DFT results

Calculations on a (10-10) slab of wurtzite aluminum nitride [P63mc] (16.2 Å thin film) with HSE06@PBE yield a conduction band minimum below the vacuum level of 2.5 eV. Experimentally, AlN (P63mc) has an electron affinity of 1.9 eV.

With HSE06, we obtain for a nanosheet of S1 Se3 Sn1 Zr1 a conduction band minimum below the vacuum level of 6.1 eV.

With LDA+SOC, we obtain for a sheet of MoSeTe [P63mc] (1 layer) (remark: doubtful) a conduction band minimum below the vacuum level of 3.7 eV.

With PBE, we obtain for a (11-20) slab of Hg2 S1 Se1 [P3m1] (8.7 Å thin film) a conduction band minimum below the vacuum level of 4.7 eV.